DFT results

r²SCAN gives a Zn atom (bonded to 4 O; 3.81 Å from the defect) at an O vacancy (charge +2; the missing O was bonded to 2 In and 1 Zn; nearest metals Zn at 2.0 Å, In at 2.5 Å, In at 2.6 Å, Zn at 2.8 Å and Zn at 3.0 Å) in non-crystalline InGaZnO₄ formed by cooling at 270 kelvin per picosecond (remark: such values missed their lab check; a learned potential made the glass; includes a lasting rearrangement of the glass) a QCC C_Q for Zn-67 of 29.6 MHz and an EFG tensor asymmetry of 0.76. HSE06 on r2SCAN geometries predicts that a Zn atom (bonded to 4 O; 3.72 Å from the defect) at an O vacancy holding one H (charge -1; as H on metal; the missing O was bonded to 2 Ga and 2 Zn; nearest metals Ga at 1.1 Å, Ga at 1.7 Å, Zn at 2.5 Å, Ga at 3.2 Å and Zn at 3.4 Å) in non-crystalline Ga-Zn oxide of metal composition Ga:Zn = 2:1 (remark: such values missed their lab check; a learned potential made the glass; metals trap two of the electrons, and in HSE06 such forms are almost never as stable as charge +1; includes a lasting rearrangement of the glass) has a QCC C_Q for Zn-67 of -25.3 MHz. HSE06 on r2SCAN geometries gives a Zn atom (bonded to 4 O at 1.93 to 2.07 Å) in amorphous multicomponent oxide with In, Ga and Zn cations in a mole ratio of 2:1:1 (undefected host, quenched structure no. 6) (remark: such values missed their lab check; a learned potential made the glass) a QCC C_Q for Zn-67 of -16.4 MHz. HSE06 on r2SCAN geometries predicts that a Zn atom (bonded to 4 O; 3.65 Å from the defect) at an O vacancy (charge +2; the missing O was bonded to 3 In and 1 Ga; nearest metals Ga at 2.2 Å, In at 2.3 Å, In at 2.4 Å, In at 2.5 Å and Zn at 3.2 Å) in amorphous In-Ga-Zn oxide (In:Ga:Zn = 3:1:2) (remark: such values missed their lab check; a learned potential made the glass) has a QCC C_Q for Zn-67 of 17.2 MHz. r²SCAN gives a Zn atom (bonded to 4 O; 2.86 Å from the defect) at interstitial H (charge +1; as a hydroxyl; nearest metals Zn at 2.4 Å, Zn at 2.4 Å, Zn at 2.5 Å, Zn at 2.9 Å and Zn at 2.9 Å) in non-crystalline In-Zn oxide of metal composition In:Zn = 1:3 (remark: such values missed their lab check; a learned potential made the glass; the sign means little, as η is near 1) a QCC C_Q for Zn-67 of 21.9 MHz and an EFG tensor asymmetry of 0.99. LAK on r2SCAN geometries gives a Zn atom (bonded to 4 O; 3.64 Å from the defect) at an O vacancy holding one H (charge +1; as H on metal; the missing O was bonded to 1 In and 4 Zn; nearest metals Zn at 1.8 Å, Zn at 2.2 Å, In at 2.2 Å, Zn at 2.6 Å and Zn at 2.7 Å) in non-crystalline In-Zn oxide of metal composition In:Zn = 1:5 (remark: such values missed their lab check; a learned potential made the glass) a QCC C_Q for Zn-67 of -16.3 MHz. r²SCAN gives a Zn atom (bonded to 4 O at 1.93 to 2.22 Å) in amorphous In-Ga-Zn oxide (In:Ga:Zn = 1:3:6) (defect-free, quenched sample 4) (remark: such values missed their lab check; a learned potential made the glass) a QCC C_Q for Zn-67 of 36.7 MHz and an EFG tensor asymmetry of 0.52. r²SCAN gives a Zn atom (bonded to 5 O; to 4 O without the defect; 3.89 Å from the defect) at interstitial H (charge -1; as H on metal; nearest metals In at 1.9 Å, In at 1.9 Å, In at 2.8 Å, Zn at 3.0 Å and Zn at 3.2 Å) in amorphous multicomponent oxide with In, Ga and Zn cations in a mole ratio of 5:1:6 (remark: such values missed their lab check; a learned potential made the glass; usually not the lowest form at this charge) a QCC C_Q for Zn-67 of -17.8 MHz and an EFG tensor asymmetry of 0.11. HSE06 on r2SCAN geometries predicts that a Zn atom (bonded to 4 O at 1.93 to 2.17 Å) in non-crystalline Ga-Zn oxide of metal composition Ga:Zn = 1:2 (undefected host, quenched structure no. 1) (remark: such values missed their lab check; a learned potential made the glass) has a QCC C_Q for Zn-67 of 36.2 MHz. LAK on r2SCAN geometries predicts that a Zn atom (bonded to 4 O at 1.84 to 2.26 Å) in amorphous multicomponent oxide with In, Ga and Zn cations in a mole ratio of 1:1:2 (undefected host, quenched structure no. 2) (remark: such values missed their lab check; a learned potential made the glass) has a QCC C_Q for Zn-67 of -40.1 MHz. r²SCAN gives a Zn atom (bonded to 4 O at 1.93 to 1.96 Å) in amorphous multicomponent oxide with In, Ga and Zn cations in a mole ratio of 2:2:1 (undefected host, quenched structure no. 8) (remark: such values missed their lab check; a learned potential made the glass) a QCC C_Q for Zn-67 of -7.6 MHz and an EFG tensor asymmetry of 0.57. LAK on r2SCAN geometries predicts that a Zn atom (bonded to 4 O at 1.95 to 2.05 Å) in amorphous In-Zn oxide (In:Zn = 1:1) (defect-free, quenched sample 2) (remark: such values missed their lab check; a learned potential made the glass) has a QCC C_Q for Zn-67 of 27.2 MHz. r²SCAN predicts that a Zn atom (bonded to 4 O; 3.30 Å from the defect) at an O vacancy (charge 0; the missing O was bonded to 2 In and 3 Zn; nearest metals Zn at 2.0 Å, In at 2.0 Å, Zn at 2.1 Å, In at 2.2 Å and Zn at 2.5 Å) in non-crystalline In-Zn oxide of metal composition In:Zn = 1:2 (remark: such values missed their lab check; a learned potential made the glass; it may ionize in a larger cell) has a QCC C_Q for Zn-67 of -21.7 MHz and an EFG tensor asymmetry of 0.56. r²SCAN predicts that a Zn atom (bonded to 5 O at 1.94 to 2.34 Å) in amorphous multicomponent oxide with In, Ga and Zn cations in a mole ratio of 4:1:1 (undefected host, quenched structure no. 4) (remark: such values missed their lab check; a learned potential made the glass) has a QCC C_Q for Zn-67 of 13.5 MHz and an EFG tensor asymmetry of 0.77. HSE06 on r2SCAN geometries predicts that a Zn atom (with a share of the trapped electrons; neighbours O at 1.96, 2.05 and 2.18 Å; nearest metal Zn at 2.57 Å; 1.5 Å from the defect) at an O vacancy (charge 0; the missing O was bonded to 1 In and 3 Zn; nearest metals Zn at 1.5 Å, Zn at 1.7 Å, In at 1.9 Å, Zn at 2.5 Å and Zn at 3.6 Å) in amorphous multicomponent oxide with In, Ga and Zn cations in a mole ratio of 1:1:4 (remark: such values missed their lab check; a learned potential made the glass) has a QCC C_Q for Zn-67 of 29.0 MHz and an EFG tensor asymmetry of 0.62. HSE06 on r2SCAN geometries gives a Zn atom (neighbours O at 1.91, 1.91 and 1.95 Å; nearest metal Zn at 2.82 Å; 2.28 Å from the defect) at an O vacancy (charge +2; the missing O was bonded to 1 Ga and 2 Zn; nearest metals Zn at 2.3 Å, Zn at 2.6 Å, Zn at 2.7 Å, Zn at 2.7 Å and Ga at 3.1 Å) in non-crystalline Ga-Zn oxide of metal composition Ga:Zn = 1:5 (remark: such values missed their lab check; a learned potential made the glass; includes a lasting rearrangement of the glass) a QCC C_Q for Zn-67 of 50.4 MHz and an EFG tensor asymmetry of 0.16.